Simulation summary

At the DFT-r2SCAN level, Ga₃ZnRh₄Sr₂ (P4̄m2) shows a nearest-neighbour Rh–Ga distance of 2.49 Å, a nearest-neighbour Rh–Zn distance of 2.50 Å and a nearest-neighbour Sr–Rh distance of 3.26 Å. According to r2SCAN+rVV10, La3ZnO (Cmcm) has an energy width ΔE of the hyperbolic window of 0.00 eV and an average interband ε₂ between 800 and 2500 nm of 43. According to DFT-r2SCAN, Pt₂RhHf (P4/mmm) has a wavelength of the reflectance dip of 550 nm and a reflectivity at the dip of 48 %. According to r2SCAN+U+rVV10, NiPNO₅ (Pmn2₁) has a per-atom electron population of the occupied O(2p) states of 4.7 and a VBM-referenced center of mass of the occupied O 2p partial DOS of -3.72 eV. According to DFT-r2SCAN, Ga₄Au₃Ca₂ (Cmce) has a Ca 3d PDOS at EF (states/eV/Ca atom) of 0.43, an Au 5d PDOS at EF (states/eV/Au atom) of 0.098, a Ga 4s PDOS at EF (states/eV/Ga atom) of 0.062 and a Ga 4p PDOS at EF (states/eV/Ga atom) of 0.46. According to DFT-r2SCAN, Nb5VRu2 (I4/mmm) has a real permittivity ε′ at 633 nm of -7.5 and an imaginary part of the dielectric function at 633 nm of 41. According to r2SCAN+rVV10, YCeK₂Se₄ (P2/m) has a total magnetic moment per atom of 0.1 Bohr magnetons per atom. According to r2SCAN+U shifted to the HSE06 gap, V₃ScSr₄O₁₂ (I4/mmm) has an ordinary index no at 589 nm (E ⊥ c) of 3.33 and an index of refraction for c-polarized light (589 nm) of 2.76. According to r2SCAN+rVV10, RhInCl₆ (C2) has an average electron effective mass of 2.90 m0. At the DFT-r2SCAN level, Sc₄YLiS₈ (R3m) shows an energy above hull (E_hull) of 65 meV per atom, an energy of cohesion of 5.37 eV atom⁻¹ and a mass density of 2.81 g/cm3. According to r2SCAN+U, NbCoSr₃O₇ (Aea2) has a mean atomic volume of 13 A^3/atom. At the r2SCAN+rVV10 level, K2CdZr3S8 (R3m) shows a hole effective mass in the ab plane of 0.66 m0 and a hole effective mass along the c axis of 8.3 m0. At the DFT-r2SCAN level, BiCu₂Pd₅ (I4/mmm) shows an interband contribution to ε2 at 3 eV of 10 and an interband contribution to ε2 at 5 eV of 6.2. According to DFT-r2SCAN, Mg2NbGa4 (I4/mmm) has an average Bader charge of Mg of 1.54 e, an average Bader charge of Nb of 0.18 e and an average Bader charge of Ga of -0.82 e. According to DFT-HSE06, Be₂CdRbF₈ (C2/m) has a calculated electronic band gap of 2.9 eV. At the r2SCAN+rVV10 level, BeY₄I₅ (C2/m) shows a ħω_p of 1.45 eV, an RMS Fermi velocity of 2.98 ×10⁵ m/s, a figure of merit ρ0λ of 73.5 ×10⁻¹⁶ Ω m², a lowest plasma frequency ωp of 0.90 eV, a maximum plasma frequency of 2.12 eV and a resistivity × MFP along the best axis of 37.5 ×10⁻¹⁶ Ω m².